{"compound": "substitutional Co on the Ti site at the C54-TiSi2(010)/Si(001) interface", "system": "1.35×10¹⁴ atoms/cm²", "method": "r2SCAN", "remark": "another sort of site lies lower; an idealized interface; this method failed its lab check", "electron Schottky barrier height [eV]": 0.38, "p-type Schottky barrier height [eV]": 0.40}
{"compound": "cubic SrHg(110)/orthorhombic Ca3VN3(001) contact", "method": "r²SCAN+rVV10 with HSE06 band edges", "remark": "this method failed a lab check: a barrier's change between two metals on one substrate", "n-SBH [eV]": 0.65, "p-SBH [eV]": 1.26}
{"compound": "Lu3Si5 on 4H-SiC(000-1)", "method": "r²SCAN with HSE06 band edges", "remark": "this method failed its lab check", "n-SBH [eV]": 1.88, "p-SBH [eV]": 1.25}
{"compound": "HfGa3/3C-SiC(001) Schottky contact", "method": "r²SCAN with HSE06 band edges", "remark": "this method failed its lab check", "n-SBH [eV]": 0.49, "p-SBH [eV]": 1.73}